According to r²SCAN + Kubo-Greenwood on PBEsol geometries, randomly distributed F interstitials in scandium trialuminide in Pm-3m (mean over directions with stationary atoms, 5.8 defects for every 100 sites of the host lattice) (remark: not checked against measurements; the interstitials may not be on their most stable site) has a residual (zero-temperature) resistivity of 68.5 micro-ohm cm and a ratio of residual resistivity ρ_0 to defect content of 12 μΩ cm per % of sites.

At the r²SCAN + Kubo-Greenwood on PBEsol geometries level, random substitution of silicon by aluminum in titanium disilicide in Fddd (9% of Si sites, equivalent to 6.2 per 100 total lattice sites, no thermal vibrations, isotropic average) shows a residual (zero-temperature) resistivity of 16.1 micro-ohm cm and a ratio of residual resistivity ρ_0 to defect content of 2.6 μΩ cm per % of sites.

According to LDA + Kubo-Greenwood on PBEsol geometries, randomly placed interstitial O atoms in Ni3Al in Pm-3m (12.0 per 100 lattice sites, begun with parallel moments, atoms at rest, averaged over directions, two spin channels in parallel) (remark: not checked against measurements; spin mixing could raise it; any ferromagnetism of this host is weak, and may not be real) has a residual (zero-temperature) resistivity of 138 micro-ohm cm and a ratio of residual resistivity ρ_0 to defect content of 11 μΩ cm per % of sites.

According to PBEsol + Kubo-Greenwood, randomly placed Ga atoms on Ir sites in Ir in Fm-3m (12.0 per 100 lattice sites, atoms at rest, averaged over directions) has a residual (zero-temperature) resistivity of 51.3 micro-ohm cm and a ratio of residual resistivity ρ_0 to defect content of 4.3 μΩ cm per % of sites.